DFT results

crystal & case & functional & ¹⁴N A-tensor eigenvalue of smallest magnitude [MHz] & intermediate-magnitude principal value of the ¹⁴N hyperfine tensor [MHz] & principal ¹⁴N hyperfine coupling constant of largest magnitude [MHz] & core polarisation term of the ¹⁴N isotropic HFCC [MHz] \\
\hline
w-AlN & pair made of calcium replacing aluminum and zinc replacing aluminum (CaAl–ZnAl), charge 0, spin 1, about C1 symmetry, nucleus: N with 3 Al at 1.90 to 1.94 Å and 1 Ca at 2.23 Å, with the most spin & HSE06 & -6.39 & -6.42 & 47.0 & -17.7 \\